DFT results

At the DFT-PBE level, an atomically thin sheet of HgI2 shows a mean distance to the nearest neighbour of 3.073 Å, a height between the outermost atoms of 3.483 Å, a lattice constant a of 4.386 Å and a mean distance from the Hg site to its 6 nearest neighbours of 3.073 Å.
At the PBE+D3(BJ) level, Al2SeS [P-6m2] (on the lattice of Ga2SeS) shows a mean distance to the nearest neighbour of 2.399 Å and a mean distance from the Al site to its 4 nearest neighbours of 2.439 Å.
According to PBE+D3(BJ), MgP2TiS6 [C2, no. 5] (with the lattice vectors of MgP2TiSe6) has a mean distance to the nearest neighbour of 2.197 Å and a mean distance from the S site to its first shell of neighbours of 2.088 Å.
According to DFT-PBEsol, Pt4GeSi3 [Cm] (+2.25% shear strain between [100] and [001]) has a mean distance to the nearest neighbour of 2.433 Å, a shortest distance from Ge to its first shell of neighbours of 2.442 Å and a longest distance from Ge to its first shell of neighbours of 2.916 Å.
According to DFT-PBEsol, AlScY2O6 [P-6m2, no. 187] (with the lattice vectors of La2ScAlO6) has a mean distance to the nearest neighbour of 2.070 Å and a mean distance from the Y site to its 6 nearest neighbours of 2.364 Å.
At the DFT-PBEsol level, alpha-In2CdSe4 (sheared by +6.75% between the [110] and [001] axes) shows a mean distance to the nearest neighbour of 2.606 Å, a shortest distance from Cd to its first shell of neighbours of 2.627 Å and a longest distance from Cd to its first shell of neighbours of 2.656 Å.
According to DFT-PBEsol, Hf2SrBaO6 [R3m, no. 160] (with the lattice vectors of BaSrTi2O6) has a mean distance to the nearest neighbour of 2.133 Å and a mean distance from the Hf site to its 6 nearest neighbours of 1.971 Å.
At the DFT-PBEsol level, HfGe3O8 [C2/m, no. 12] (with the lattice vectors of HfTi3O8) shows a mean distance to the nearest neighbour of 1.945 Å and a mean distance from the Ge site to its 6 nearest neighbours of 1.959 Å.
According to DFT-PBE, Nb4WC5 [R-3m] (on the lattice of Zr4WC5) has a mean distance to the nearest neighbour of 2.301 Å and a mean distance from the Nb site to its 6 nearest neighbours of 2.328 Å.
At the DFT (LDA) level, an atomically thin sheet of Sb2Se2Te (under an in-plane biaxial strain of -1.6%) shows a mean distance to the nearest neighbour of 2.865 Å, a height between the outermost atoms of 7.015 Å, a shortest distance from Sb to its first shell of neighbours of 2.762 Å and a longest distance from Sb to its first shell of neighbours of 2.951 Å.
According to DFT-PBEsol, Fe2Ti2Ba2As4O [I4/mmm, no. 139] (sheared by +4.5% between the [001] and [110] axes) has a mean distance to the nearest neighbour of 2.449 Å, a shortest distance from Fe to its first shell of neighbours of 2.294 Å and a longest distance from Fe to its first shell of neighbours of 2.306 Å.
According to DFT-PBEsol, CsCl-type TlBr [Pm-3m] (on the lattice of TlI) has a mean distance to the nearest neighbour of 3.576 Å and a mean distance from the Br site to its 8 nearest neighbours of 3.576 Å.
According to DFT-PBEsol, beta-Mg2P2O7 [C2/m, no. 12] (+1.6% biaxial (001) strain at constant perpendicular cell length) has a mean distance to the nearest neighbour of 1.638 Å, a shortest distance from P to its first shell of neighbours of 1.535 Å and a longest distance from P to its first shell of neighbours of 1.587 Å.
At the DFT-PBEsol level, clinopyroxene-type VLiO3 (+3% strain along the [001] axis, no transverse cell relaxation) shows a mean distance to the nearest neighbour of 1.742 Å, a shortest distance from Li to its first shell of neighbours of 1.986 Å and a longest distance from Li to its first shell of neighbours of 2.325 Å.
According to DFT-PBEsol, MoCrN2 [P4/mmm, no. 123] (with the lattice vectors of CrNbN2) has a mean distance to the nearest neighbour of 2.110 Å and a mean distance from the Mo site to its 6 nearest neighbours of 2.129 Å.
According to DFT-PBEsol, SnGe2O6 [C222, no. 21] (remark: doubtful) has a mean distance to the nearest neighbour of 1.759 Å and a mean distance from the Ge site to its 4 nearest neighbours of 1.737 Å.
At the DFT-PBEsol level, a sheet of SnGeSb4Te8 (+2% biaxial strain in its plane) shows a mean distance to the nearest neighbour of 2.994 Å, a height between the outermost atoms of 10.68 Å, a shortest distance from Ge to its first shell of neighbours of 2.998 Å and a longest distance from Ge to its first shell of neighbours of 2.999 Å.
According to DFT (r2SCAN), Ba2HfRuO6 [P4/mmm] (+1.6% biaxial strain in the (001) plane, other dimensions held) (remark: not the ground state) has a mean distance to the nearest neighbour of 2.213 Å, a shortest distance from Ba to its first shell of neighbours of 2.866 Å and a longest distance from Ba to its first shell of neighbours of 2.970 Å.
According to DFT-PBE, Pt8GeSi7 [Cm] (on the lattice of Ni8GeSi7) has a mean distance to the nearest neighbour of 2.334 Å and a mean distance from the Pt site to its 10 nearest neighbours of 2.509 Å.
At the DFT-PBE level, TiAl [P-6m2] (+1.6% biaxial strain in the (11-20) plane, other dimensions held) shows a mean distance to the nearest neighbour of 2.880 Å, a shortest distance from Ti to its first shell of neighbours of 2.880 Å and a longest distance from Ti to its first shell of neighbours of 2.915 Å.
At the DFT-PBE level, Ti2CSi [Pmmn, no. 59] (with the lattice vectors of Zr2CSi) shows a mean distance to the nearest neighbour of 2.314 Å and a mean distance from the Ti site to its first shell of neighbours of 2.448 Å.
According to DFT-PBEsol, CdHgTe2 [P3m1] (+1.5% biaxial strain in the (0001) plane, other dimensions held) has a mean distance to the nearest neighbour of 2.845 Å, a shortest distance from Cd to its first shell of neighbours of 2.843 Å and a longest distance from Cd to its first shell of neighbours of 2.845 Å.
According to DFT-PBEsol, Pb3SeTe2 [P-3m1, no. 164] (with the lattice vectors of Hg3SeTe2) has a mean distance to the nearest neighbour of 2.929 Å and a mean distance from the Pb site to its 6 nearest neighbours of 2.953 Å.
According to DFT-PBEsol, RuZrSr2O6 [I4/m, no. 87] (with the lattice vectors of Sr2HfZrO6) has a mean distance to the nearest neighbour of 2.154 Å and a mean distance from the Ru site to its 6 nearest neighbours of 2.008 Å.
According to DFT (LDA), Ni2AuPtSi2 [P3m1, no. 156] (-1.5% biaxial (0001) strain at constant perpendicular cell length) has a mean distance to the nearest neighbour of 2.287 Å, a shortest distance from Ni to its first shell of neighbours of 2.163 Å and a longest distance from Ni to its first shell of neighbours of 2.874 Å.
At the PBE+D3(BJ) level, an atomically thin sheet of Pt2TiSe3S3 shows a mean distance to the nearest neighbour of 2.451 Å, a height between the outermost atoms of 12.92 Å, a lattice constant a of 3.592 Å and a mean distance from the Ti site to its 6 nearest neighbours of 2.516 Å.
According to rev-vdW-DF2, AlNbTe4 [I222] (+4.5% shear strain between [010] and [001]) has a mean distance to the nearest neighbour of 2.638 Å, a shortest distance from Nb to its first shell of neighbours of 2.632 Å and a longest distance from Nb to its first shell of neighbours of 2.637 Å.
At the DFT-PBEsol level, an atomically thin sheet of MoS2 (under an in-plane biaxial strain of +4%) shows a mean distance to the nearest neighbour of 2.421 Å, a height between the outermost atoms of 3.038 Å, a shortest distance from Mo to its first shell of neighbours of 2.421 Å and a longest distance from Mo to its first shell of neighbours of 2.421 Å.
According to DFT-PBE, Al8AgCuNi2Pt4 [Imm2, no. 44] (+3% biaxial (001) strain at constant perpendicular cell length) has a mean distance to the nearest neighbour of 2.637 Å, a shortest distance from Al to its first shell of neighbours of 2.592 Å and a longest distance from Al to its first shell of neighbours of 3.361 Å.
According to DFT-PBEsol, LiAsF6 [R-3, no. 148] (with the lattice vectors of LiPF6) has a mean distance to the nearest neighbour of 1.784 Å and a mean distance from the As site to its 6 nearest neighbours of 1.755 Å.
At the DFT-PBE level, LaSi2NbO8 [I-4m2] (+2.25% biaxial strain in the (001) plane, other dimensions held) shows a mean distance to the nearest neighbour of 1.770 Å, a shortest distance from La to its first shell of neighbours of 2.413 Å and a longest distance from La to its first shell of neighbours of 2.468 Å.
According to DFT-PBEsol, MnPtNi6 [Pmm2] (on the lattice of MnCoNi6) has a mean distance to the nearest neighbour of 2.432 Å and a mean distance from the Pt site to its 12 nearest neighbours of 2.481 Å.